First-principles data

Sr3Ge2O7 in I4/mmm, no. 139, uniaxially strained by +3% along [110], zero transverse strain
functional: DFT-r2SCAN
mean nearest-neighbour (NN) spacing: 2.083 Å
minimum first-shell coordination distance d_min of O: 1.885 Å
maximum first-shell bond length around oxygen: 1.943 Å

Ti8Ru3Cu5 in P4mm, no. 99
functional: MACE-MPA-0 (machine-learned potential)
modulus of rigidity (Hill average): 51.12 GPa
polycrystalline Young's modulus (Hill): 136.9 GPa
single-crystal elastic constant C11: 241.8 GPa
single-crystal elastic constant C12: 69.94 GPa
single-crystal elastic constant C13: 120.0 GPa
single-crystal elastic constant C33: 172.7 GPa

TaRu2 in P6422, no. 181
functional: DFT-r2SCAN
lattice parameter along the a axis: 4.827 Å
c-axis length: 6.811 Å
density: 13.88 g/cm3
mean nearest-neighbour (NN) spacing: 2.651 Å
minimum first-shell coordination distance d_min of Ta: 2.651 Å
maximum first-shell bond length around tantalum: 2.812 Å

Tl2CaMn2Te4 in C2/m, no. 12
functional: DFT-PBEsol
hole effective mass mh* harmonically averaged over directions: 0.600 m₀
largest on-site spin moment: 3.826 μ_B